Computed values

With r2SCAN meta-GGA, we obtain for Mg2ZnF6 (P-3m1) (at 600 K) a lattice thermal conductivity κL of an individual 100 nm crystallite along the a axis of 2.4 W m⁻¹ K⁻¹, a lattice contribution to the thermal conductivity along b within one grain of size 100 nm of 2.4 W m⁻¹ K⁻¹ and a lattice thermal conductivity along the c axis within a single 100 nm grain of 1.7 W m⁻¹ K⁻¹.